DFT results

[r2SCANh] Bi2 Mg1 O6 Sn1 (space group R3) (remark: without LO-TO splitting): top optical phonon = 675 cm-1
[r2SCANh] BaB2S4 (space group Cc) (remark: without LO-TO splitting): top optical phonon = 918 cm-1